DFT results

## In4Ga2N3As3 [P-4m2]
PET-MAD-S 1.6 (machine-learned potential) results
elastic constant C44: 44.54 GPa
Poisson's ratio (Hill average): 0.316
Vickers hardness (empirical estimate): 5.773 GPa
longitudinal speed of sound in a polycrystal: 4.827 km/s
transverse speed of sound in a polycrystal: 2.505 km/s
elastic Debye temperature: 309.3 K